InGaZnO4 in a low-density amorphous state at 4.75 g/cm³, O atom (bonded to 2 Ga and 1 Zn; to 1 In, 2 Ga and 1 Zn without the defect; 2.33 Å from the defect) at interstitial H (charge -1; as a hydroxyl; nearest metals Zn at 2.6 Å, Zn at 2.6 Å, In at 2.7 Å, Ga at 2.8 Å and Ga at 3.1 Å) | HSE06 on r2SCAN geometries (remark: such values missed their lab check; a learned potential made the glass; metals trap two of the electrons, and in HSE06 such forms are almost never as stable as charge +1; the sign means little, as η is near 1) | ¹⁷O C_Q -4.37 MHz